crystal, symmetry, case, functional, remark, electron effective mass m* [m_e], observed
high quartz (SiO2), -, (0001)-plane biaxial strain: -0.8%, r2SCAN+rVV10, -, 0.52, "SiO2 (amorphous): electron mass 0.5 m_e (film, tunnelling effective mass, thermally grown thin oxide, Fowler-Nordheim tunnelling)"
Mg2SnZnO4 (magnesium tin zinc oxide), "I4mm, no. 107", under 6 GPa, GGA-PBEsol, -, 0.31, -
MgGaAlO4 (magnesium gallium aluminum oxide), "Imma, no. 74", "+3% equibiaxial strain in (001), other strain components zero", AM05, -, 0.30, -
cubic CaTiO3, "Pm-3m, no. 221", under 6 GPa, GGA-PBE, -, 0.53, -
ordered Cd0.75Zn0.25S, "Pm, no. 6", constrained to the Cd3ZnSe4 lattice, DFT-LDA, -, 0.08, -
Ag2TaNbO6, R-3, -, r2SCAN+rVV10, -, 0.48, -
ordered MoS0.5Se1.5, -, "two-dimensional (2D) nanosheet, biaxially strained in plane by -0.8%", GFN1-xTB (tight binding), -, 0.60, -
cubic perovskite CaHfO3, Pm-3m, -, vdW-DF, -, 0.54, -
Y2ScGaN4 (yttrium scandium gallium nitride), "P4mm, no. 99", constrained to the Y2ScInN4 lattice, DFT-LDA, -, 0.20, -
K2SbNbO6, "Pm, no. 6", sheared by +4.5% between the [100] and [010] axes, r2SCAN+rVV10, -, 0.27, -
B2 CsH, -, sheared by +0.75% between the [110] and [001] axes, r²SCAN, doubtful, 0.39, -
AlGaAsP, "Pmm2, no. 25", (010)-plane biaxial strain: +2.4%, PBE+D3(BJ), -, 0.19, -
GeSn2N4, "Pm, no. 6", under 4 GPa, GGA-PBE, -, 0.17, -
CdZnS2, P3m1, +2% uniaxial strain along [0001], PBE+D3+U, -, 0.16, -
rorisite (CaFCl), -, (100)-plane biaxial strain: +1.2%, revPBE, -, 0.75, -
Li4SrN2 (lithium strontium nitride), "I41/amd, no. 141", (001)-plane biaxial strain: -1%, PBEsol+D3(BJ), -, 0.26, -